First-principles data

Mg₃Ga₃N₅ (P2₁/c, No. 14)
functional: DFT-r2SCAN
binding energy of the lowest exciton with the ions' screening: 0.0194 eV
radius of the lowest exciton with the ions' screening: 31.2 Å
share by which the ions weaken the binding of the lowest exciton, be it direct or indirect: 74 %
phonon energy under which nine tenths of the ions' screening lies: 96 meV